First-principles data

compound & case & functional & remark & O K-edge absorption onset at a cross section of 0.25 Mb [eV] & center of gravity of the O K-edge absorption from 528 to 548 eV [eV] & O K-edge NEXAFS peak position (1st of 2) [eV] & energy of the 2nd of 2 peaks in the O K-edge XANES [eV] \\
\hline
a-InGaZnO$_4$ (cooling rate 3 K/ps) & O atom (of a hydroxyl; neighbours In at 2.19 Å (which has 6 O), In at 2.20 Å (5 O), In at 2.29 Å (5 O); H at 0.997 Å; 1.0 Å from the defect) at interstitial H (charge +1; as a hydroxyl; nearest metals In at 2.5 Å, In at 2.7 Å, In at 2.7 Å, Zn at 2.7 Å and Ga at 2.7 Å), 1 eV broadening applied, energy calibrant: measured ZnO peak & LAK with a full core hole on r2SCAN geometries & such values missed their lab check; a learned potential made the glass & 533.70 & 539.32 & 536.3 & 538.9 \\